[DFT-HSE06] rhombohedral As7Ga6In (space group No. 146), at the lattice parameters of InGa6P7: mean distance to the nearest neighbour = 2.379 Å, mean distance from the As site to its 4 nearest neighbours = 2.394 Å
[DFT-r2SCAN] Pd5Al (space group Cmmm): formation energy = -0.45 eV per atom
[DFT-PBEsol] trigonal Al2N2NbW3 (space group No. 156): reflectance at 589 nm = 49.91 %, refractive index at 589 nm = 4.166, refractive index at 193 nm = 2.105, extinction coefficient at 193 nm = 2.597
[PBEsol+D3] GeSSe (space group Ima2): calculated band gap = 0.76 eV
[DFT-PBEsol] Ni3Ge (space group P63/mmc): formation energy = -0.31 eV per atom; vs experiment: Ni3Ge (Pm-3m): formation enthalpy = -117 kJ/mol, or -0.303 eV/atom
[DFT-PBEsol] tetragonal Ba2OSi2Y2 (space group No. 139): calculated band gap = 0.00 eV
[vdW-DF-cx] trigonal Hg2Mg3Pd4 (space group No. 164): density of states within about 0.2 eV of the Fermi level = 0.344 states/eV per atom
[PET-OMat-S (machine-learned potential)] Ga5N2PAs2 (space group R3m), -0.8% biaxial strain in the (0001) plane: energy relative to the unstrained cell = 1.160 meV/atom, mean in-plane stress, positive in tension = -1.308 GPa
[SCAN] orthorhombic Co4TaZr3 (space group No. 47): calculated band gap = 0.00 eV
[DFT-r2SCAN] trigonal F6Mn2Pb (space group No. 162): density = 5.148 g/cm³, mean distance to the nearest neighbour = 2.155 Å, lattice constant a = 5.574 Å, lattice constant c = 5.166 Å, mean distance from the Mn site to its 6 nearest neighbours = 2.114 Å
[LAK] TaMoN2 (space group Pmm2), Pmm2 order with 33% unlike pairs (remark: doubtful: it includes the strain energy of another functional's geometry): formation energy = -0.77 eV per atom
[DFT-r2SCAN] tetragonal AsBi2O8V (space group No. 82): volume = 12.7 Å³ per atom
[PBEsol+DMFT] orthorhombic CoIrTa (space group No. 25): largest lasting moment of a d shell in the paramagnet = 0.255 μB, largest instantaneous moment of a d shell = 1.481 μB, mass enhancement of the quasiparticles = 1.286
[DFT-PBEsol] YbAu3B2 (space group P6/mmm) (remark: without LO-TO splitting): highest zone-center phonon = 484 cm⁻¹
[GLLB-SC] tetragonal ordered Cd0.25Zn0.5Hg0.25Te (space group No. 82): electron effective mass = 0.06 electron masses
[DFT-PBEsol] Sr4MgZnSb4 (space group Cm), +1.5% biaxial strain in the (001) plane: hole mass (harmonic mean over directions) = 0.365 m_e, energy relative to the unstrained cell = 2.679 meV/atom, mean in-plane stress, positive in tension = 0.893 GPa